Calculated properties

ωB97X-D3(BJ) run on the gas-phase protolysis MoO2(acac)2 + HCl → MoO2(acac)Cl + Hacac, Hacac: acetylacetone (enol), acac: acetylacetonate finished: entropy of the singlet transition state relative to the separated reactants at 298 K and 1 bar = -137.0 J/(mol K), ZPE contribution to ΔH‡ relative to the separated reactants on the singlet surface = 3.5 kJ/mol